Calculated properties

hexagonal Y5Si3 (No. 193), substitutional niobium on the silicon site (Nb_Si), on 1 of 12 sublattice sites | PBEsol | substitutional energy: 3.49 eV
rhombohedral Al2B4N5As (No. 146), substitutional zinc on the aluminum site (Zn_Al) (site 2 of 2), on 1 of 8 sublattice sites | PBEsol | substitutional energy: 3.21 eV
Hg10SSeTe8 (P1), Bi substituting for Te (site 7 of 8), 1 in 16 | LDA (remark: doubtful: it includes the strain energy of another functional's geometry) | substitutional energy: 1.02 eV
monoclinic Ag4Al5 (No. 12), substitutional palladium on the silver site (Pd_Ag) (next to 5 Ag and 7 Al), on 1 of 12 sublattice sites | OFR2 (remark: doubtful: it includes the strain energy of another functional's geometry) | substitutional energy: -1.62 eV
NbS2, As substituting for S in a sheet, 1 in 24 | GAM (remark: doubtful: it includes the strain energy of another functional's geometry) | substitutional energy: 0.37 eV
monoclinic LaY2Ir7Cu2 (No. 12), substitutional calcium on the yttrium site (Ca_Y), on 1 of 6 sublattice sites | HSE06 | substitutional energy: 1.38 eV
L21 TaCo2Al, substitutional bismuth on the tantalum site (Bi_Ta), on 1 of 8 sublattice sites | r2SCAN | substitutional energy: 3.47 eV
tetragonal Mg3SnSe4 (No. 121), substitutional copper on the tin site (Cu_Sn), on 1 of 5 sublattice sites | MS-B86bl (remark: doubtful: it includes the strain energy of another functional's geometry) | substitutional energy: 0.18 eV
GeSi2 (P-3m1), P substituting for Ge (next to 4 Ge), 1 in 16 | r2SCAN (remark: doubtful) | substitutional energy: 0.43 eV
monoclinic Sb2AsS2 (No. 12), substitutional carbon on the arsenic site (C_As), on 1 of 6 sublattice sites | PET-OMat-S+D3(BJ) (machine-learned potential) | substitutional energy: 2.96 eV
hexagonal Ti4GaC2Se (No. 187), substitutional niobium on the titanium site (Nb_Ti) (site 2 of 2), on 1 of 16 sublattice sites | r2SCAN+SOC | substitutional energy: 0.28 eV
orthorhombic Ba2CuO3 (No. 71), substitutional antimony on the copper site (Sb_Cu), on 1 of 5 sublattice sites | BEEF-vdW (remark: doubtful: it includes the strain energy of another functional's geometry) | substitutional energy: -0.82 eV